Simulation summary

Calculations on adsorbed atomic H on the (111) surface of Cu in No. 225 (unreconstructed vicinal (557), A-type steps, 12.4 Å terraces, one H per 7.6 Å of step, H in an hcp site at the step, bound to 2 terrace and 1 step-foot Cu atoms) with r²SCAN+rVV10 on rescaled PBEsol geometries (remark: not checked against measurements) yield an energy relative to the most stable terrace site of 0.06 eV.
Calculations on an adlayer of ZrCp on Si-terminated ZrSi2(021) (axes c < a < b) (surface cell area 0.92 nm²) with rev-vdW-DF2 (remark: not checked against measurements) yield an average formation energy per adsorbate with respect to solid Zr, CH₄ gas and H₂ gas, 1.1 adsorbates/nm² of 2.74 eV, an average formation energy per adsorbate with respect to solid Zr, CH₄ gas and H₂ gas, 2.2 adsorbates/nm² of 2.95 eV, an average formation energy per adsorbate with respect to solid Zr, CH₄ gas and H₂ gas, 3.3 adsorbates/nm² of 3.22 eV and an average formation energy per adsorbate with respect to solid Zr, CH₄ gas and H₂ gas, 4.4 adsorbates/nm² of 3.61 eV.
Calculations on TiO₂ crystallized in the anatase phase (epitaxial (112) film, -1% in-plane biaxial strain, C2/c symmetry) with r²SCAN+rVV10 (remark: not checked against measurements) yield an avg. bond distance for Ti of 1.941 Å, a d_min of Ti bonds of 1.922 Å, an effective number of nearest neighbors around Ti of 6, a maximum displacement of titanium atoms from their ideal sites of 0.02 Å and a maximum displacement of oxygen atoms from their ideal sites of 0.02 Å.
Calculations on a W atom (in Cl2OW; bonded to O and 2 Cl, and to Si of the surface) of reacted WOCl4 (split into Cl2OW (on Si) and 2 × Cl (on Si)) on adsorbate-free Si(100) with buckled Si-Si dimers in a p(2×2) arrangement (surface coverage 0.85 nm⁻²) with PBEsol ΔSCF on r²SCAN+rVV10 geometries (remark: not checked against measurements; other products may be lower; less sure, as electrons probably drifted into a level that the hole pulls down; less sure for a transition metal in a compound) yield a W 4f7/2 core-level shift relative to W bonded to O and 4 Cl in gas-phase WOCl₄ of -4.77 eV.
Calculations on F⁻ attack on a SiH(GeH₃)₂-GeH₃ cluster representing SiGe with Si–Ge bond rupture in aqueous medium (with 3 extra explicit water molecules and 1 M etchant, via an associative route) with PBE0-D3(BJ)/SMD//B3LYP-D4 (remark: this method missed its lab check; the change with temperature is unreliable; ωB97M-V's barriers for Ge and SiGe are far above those from measured etch rates) yield a log10 of the pseudo-first-order Eyring rate constant per bond in s⁻¹ at 80 °C and 1 mol/L etchant of -4.0.
With r²SCAN+rVV10, we obtain for SiH3(NMe2) adsorbed on hydroxylated β-Ga2O3(010), with 5.8 terminal OH and 5.8 bridging OH per nm² (intact molecule, surface coverage 0.73 nm^-2) a shortest H-bond distance r(H···N), surface O-H donor of 1.89 Å, a largest change in Si-H bond length on adsorption of -0.017 Å, a largest change in Si-N bond length on adsorption of 0.014 Å and a largest change in C-N bond length on adsorption of 0.014 Å.
Calculations on an isolated He⁰–Ne⁰ atom pair (pair energy minus the sum of the isolated-atom energies, lowest state found) with scalar-relativistic Hartree-Fock (remark: the same calculation in r2SCAN missed its lab check on noble gases' repulsion below 80 eV) yield an interaction energy at a separation of 0.6 Å of 44.43 eV, an interaction energy at a separation of 0.7 Å of 32.93 eV, an interaction energy at a separation of 0.8 Å of 23.66 eV, an interaction energy at a separation of 0.9 Å of 16.20 eV, an interaction energy at a separation of 1 Å of 10.82 eV and an interaction energy at a separation of 1.1 Å of 7.151 eV.
Calculations on an O atom (neighbours Ga at 1.91 Å (which has 4 O), In at 2.05 Å (5 O), In at 2.25 Å (5 O), In at 2.65 Å (6 O)) in a-InGaZnO₄ (low density, 4.75 g/cc) (non-defective cell, melt-quench realization 2, spectrum broadened by 1 eV, photon energies calibrated using the experimental ZnO peak) with r²SCAN with a full core hole (remark: not checked against measurements; a learned potential made the glass) yield an oxygen K-edge photoabsorption cross section at peak 1 of 2 of 0.89 Mb and a peak absorption cross section at the oxygen K edge (2nd peak out of 2) of 0.78 Mb.
Calculations on the reaction Si-O + H2 → Si-H + H-O of one molecule with one Si-O bond in non-crystalline SiO₂ with 1 mol of OH per 6 mol of Si (simulation cell Si₃₆O₇₅H₆) (site selected for a low-lying product state, Si–O distance 1.63 Å, first shell of 4 O for the attacked Si and 2 Si for the leaving O, Si–O–Si = 125°) with r²SCAN on r²SCAN+rVV10 geometries (remark: the same calculation in r2SCAN+rVV10 missed its lab check on reaction energies; the glass is a bond-switching model) yield a ΔEr with respect to the isolated gas molecule and the empty glass host (exothermic if < 0) of 0.67 eV.
Calculations on gaseous OsCl3 (name: osmium trichloride) with r²SCAN-D4//ωB97X-D3(BJ) (remark: not checked against measurements; includes a large, rough spin-orbit shift) yield a vertical electron detachment energy of the anion of 2.79 eV.
With ωB97M-V//ωB97X-D3(BJ), we obtain for gaseous SbH2I (name: dihydridoiodoantimony) a cation energy change on optimisation from the neutral molecule's geometry of -0.14 eV and an anion energy change on optimisation from the neutral molecule's geometry of -0.98 eV.
Calculations on the bimolecular gas-phase insertion step SiF₂ + TiCl₄ → Ti(SiClF₂)Cl₃ with ωB97M-V//ωB97X-D3(BJ) (remark: this method missed its lab check on transition metals' reaction enthalpies) yield a H(products) − H(reactants) at 298 K of -64.7 kJ/mol, a molar Gibbs energy change on reaction at 100 °C and a pressure of 1 bar of -8.3 kJ/mol, a molar Gibbs energy change on reaction at 200 °C and a pressure of 1 bar of 8.2 kJ/mol, a molar Gibbs energy change on reaction at 300 °C and a pressure of 1 bar of 24.8 kJ/mol and a molar Gibbs energy change on reaction at 400 °C and a pressure of 1 bar of 41.4 kJ/mol.
Calculations on the reaction Al(N(CH3)2)(iPr-amd)* → Al(iPr-amd)* + N(CH3)2* on Al/Co-terminated CoAl(110) (iPr-amd: N,N'-diisopropylacetamidinate) with rev-vdW-DF2 (remark: this method missed its lab check) yield a forward activation barrier from the adsorbed reactant of 0.67 eV.
Calculations on a Ga atom (bonded to 4 O; 3.99 Å from the defect) at an O vacancy holding one H (charge +1; as H on metal; the missing O was bonded to 2 In, 1 Ga and 1 Zn; nearest metals Ga at 1.8 Å, In at 2.1 Å, Zn at 2.5 Å, In at 2.5 Å and In at 3.6 Å) in a-In–Ga–Zn–O with cation ratio In:Ga:Zn = 2:3:1 with HSE06 on r²SCAN geometries (remark: such values missed their lab check; a learned potential made the glass) yield a nuclear quadrupole coupling constant C_Q of ⁷¹Ga of -20.8 MHz.
Calculations on the surface reaction Ti(HN(CH₃)₂)(NH₂)(ads) → Ti(NH₂)(ads) + HN(CH₃)₂(ads) on TiN(100) with mixed N/Ti termination with optB88-vdW//rev-vdW-DF2 (remark: this method puts whole depositions too far uphill) yield a reaction energy E_rxn, non-interacting separate adsorbates of 0.37 eV.
Calculations on the 180° DW on (101̄0) in wurtzite-type Ga₀.₇₅₀La₀.₂₅₀N (inversion domain boundary of zigzag IDB* type, one randomly generated alloy arrangement with 216 sites) with r²SCAN+rVV10 yield an a-axis length of the single-domain crystal of 3.389 Å and a c-axis length of the single-domain crystal of 5.389 Å.
With PBEsol on HSE06 geometries, we obtain for a B_{Si} center in 3C-SiC in No. 216 (3C polytype, charge 0, spin 1/2, about C3v symmetry, nucleus: Si with 4 C at 1.89 Å, 3.47 Å from the atom with the most spin, mean of 3 alike) a ∫(ρ↑ − ρ↓) dV over the atom's Voronoi cell of 0.000 electrons.
Calculations on slip by 1/6[11-2] on (111) in BN in No. 216 (glide set, 3% compressive strain normal to the slip plane, including the work done against the constant normal stress) with HSE06 on r²SCAN geometries (remark: not checked against measurements) yield an unstable stacking-fault energy, relaxed only along the normal of 3954 mJ/m² and a generalized stacking fault energy (GSFE) at the end of the slip path, relaxed only normal to the fault plane of 340 mJ/m².
Calculations on an isolated Ca⁰–As⁰ atom pair (lowest electronic state found, positive when As carries the partial positive charge) with scalar-relativistic r²SCAN yield a permanent dipole moment (PDM) at R = 0.2 Å of -0.09 D, a permanent dipole moment (PDM) at R = 0.25 Å of -1.09 D, a permanent dipole moment (PDM) at R = 0.3 Å of -2.64 D, a permanent dipole moment (PDM) at R = 0.35 Å of -3.40 D, a permanent dipole moment (PDM) at R = 0.4 Å of -4.23 D and a permanent dipole moment (PDM) at R = 0.45 Å of -4.17 D.
Calculations on the removal of one surface atom as MgF2(g) on hydroxylated MgO(111), with 13.1 bridging OH per nm², after adsorbing 2.2 HF per nm² (0.92 nm² cell) with HSE06//r²SCAN+rVV10 (remark: not checked against measurements; a rebuilt layer, which a real surface needn't reach; an upper bound) yield an energy required for removal at the least strongly held site found, any ligands being taken from the surface of 6.38 eV.
With r2SCAN, we obtain for a Pᵢ center in rutile MgF₂ in No. 136 (remark: the spin is unsure; a lower state may be missing) a number of unpaired spins in charge state -2 of 1, a number of unpaired spins in charge state -3 of 0.0, a local magnetic moment on the P atom in charge state +2, within its PAW sphere of 0.40 Bohr magnetons, a local magnetic moment on the P atom in charge state 0, within its PAW sphere of 0.38 Bohr magnetons and a local magnetic moment on the P atom in charge state -2, within its PAW sphere of 0.36 Bohr magnetons.
With PBE0-D3(BJ), we obtain for gaseous [AlCl2(OEt)]2 a total dipole moment of 0.02 D, an E_HOMO of -8.90 eV, a theoretical E_gap (HOMO-LUMO) of 8.34 eV, a zero-point correction of 397.5 kJ/mol, a S°(298 K) of 561 J/(mol K) and a harmonic wavenumber of the strongest infrared band of 1087 cm^-1.
Calculations on an isolated Cu⁰–Cu⁰ atom pair (lowest-energy electronic state found) with scalar-relativistic r²SCAN yield a highest occupied one-electron energy level at an internuclear separation of 0.6 Å of -6.91 eV, a highest occupied one-electron energy level at an internuclear separation of 0.7 Å of -6.86 eV, a highest occupied one-electron energy level at an internuclear separation of 0.8 Å of -5.31 eV, a highest occupied one-electron energy level at an internuclear separation of 0.9 Å of -5.25 eV, a highest occupied one-electron energy level at an internuclear separation of 1 Å of -4.86 eV and a highest occupied one-electron energy level at an internuclear separation of 1.1 Å of -4.00 eV.
Calculations on gaseous CFI (name: fluoroiodomethylene) with ωB97M-V//ωB97X-D3(BJ) yield an I 5p character of the orbital vacated on vertical ionization of 44 %, a C 2p character of the orbital vacated on vertical ionization of 29 %, a C 2s character of the orbital vacated on vertical ionization of 16 %, a F 2p character of the orbital vacated on vertical ionization of 7 % and an RMS radius of the vertically ionized orbital of 1.8 Å.
Calculations on an In atom (with a share of the trapped electrons; neighbours O at 2.22, 2.22, 2.35 and 2.43 Å; nearest metal Zn at 2.69 Å; 1.93 Å from the defect) at an O vacancy holding one H (charge -1; as H on metal; the missing O was bonded to 1 In and 3 Zn; nearest metals In at 1.9 Å, Zn at 1.9 Å, Zn at 2.3 Å, Zn at 2.4 Å and Zn at 3.6 Å) in a-In-Zn-O (cation ratio In:Zn = 1:2) with LAK on r²SCAN geometries (remark: such values missed their lab check, which had only other elements; a learned potential made the glass; it may ionize in a larger cell; metals trap two of the electrons, and in HSE06 such forms are almost never as stable as charge +1) yield an indium-115 quadrupolar coupling C_Q of -294 MHz and an electric-field-gradient (EFG) asymmetry η of 0.74.
With LDA, we obtain for rock salt Al0.75Sc0.25N with In on 8.33% of the cation sites (stress-free, one quasi-random Al32Sc12In4N48 cell) (remark: not checked against measurements) an a-axis lattice constant of 4.193 Å.
Calculations on bis(ethylcyclopentadienyl)ruthenium adsorbed on amorphous MoO₃ with an OH density of 4.1 nm⁻², as a model of native Mo oxide (1.46 nm² supercell) with transition-state theory on optB88-vdW//r²SCAN+rVV10 (remark: not checked against measurements; an electron probably moves on adsorption; its electronic state is in doubt; one patch of a glass that a learned potential made; the adsorbed molecule is an ion) yield an Arrhenius activation energy of molecular desorption at 250 °C of 1.51 eV, a log10 of the rate constant for non-dissociative desorption in s⁻¹ at 150 °C of -1.2, a log10 of the rate constant for non-dissociative desorption in s⁻¹ at 250 °C of 2.2, a log10 of the rate constant for non-dissociative desorption in s⁻¹ at 350 °C of 4.5 and a log10 of the rate constant for non-dissociative desorption in s⁻¹ at 450 °C of 6.2.
Calculations on Cu/Ni(111) (single adatom) with transition-state theory on RPBE (remark: the same calculation in r2SCAN+rVV10 missed its lab check on barriers; only a scale, as the barrier is under 3 kT) yield a hopping rate per path in the easiest direction at 25 °C of 1.4e+11 s⁻¹, a hopping rate per path in the easiest direction at 100 °C of 2.3e+11 s⁻¹, a hopping rate per path in the easiest direction at 250 °C of 4.1e+11 s⁻¹ and a hopping rate per path in the easiest direction at 400 °C of 5.7e+11 s⁻¹.
With rev-vdW-DF2, we obtain for Cu(P(CH3)3)(acac) adsorbed on Al-terminated θ-CuAl2(001) (acac: acetylacetonate) (remark: a bond is so stretched that an adsorbate may be little more than its pieces) a minimum adsorbate–surface Cu–Al distance of 2.42 Å, a minimum adsorbate–surface O–Al distance of 1.84 Å, a minimum adsorbate–surface C–Al distance of 2.08 Å, a r_max(C–C), adsorbate-internal bonds of 1.52 Å, a max. C-O bond length (adsorbate) of 1.52 Å and a d_Cu–P of the adsorbed species of 2.25 Å.
Calculations on Al at the bcc Mo Σ5 (310)[001] symmetric tilt GB (solute coverage of one atom per 0.78 nm²) with r2SCAN (remark: only its sign was checked against measurements) yield a Rice-Wang change in cleavage work per impurity atom (negative when embrittling), impurity at its minimum-energy site on either cleaved surface of -1.09 eV and a W_sep(segregated) − W_sep(clean), solute at the lowest-energy site on either fracture surface of -0.22 J m⁻².
Calculations on monoclinic HfO₂ of space group P21/c doped with Al (6.25% of cation sites) and Sc (6.25% of cation sites), compensated by vacancies on 3.12% of O sites (no applied stress, one SQS realization with cell contents Hf₂₈Al₂Sc₂O₆₂) with r²SCAN+rVV10 yield a density of 9.386 g/cm³ and an effective polar phonon wavenumber of 339 cm^-1.
With rev-vdW-DF2 with HSE06 band edges, we obtain for a Hᵢ center in α-quartz SiO₂ (Δμi = 0 for all elements, relative to the elemental phases) (remark: not checked against measurements) a defect formation energy E^f for a mid-gap Fermi level of 0.91 eV and a thermodynamically stable charge state at EF = E_VBM + Eg/2 of 1 e.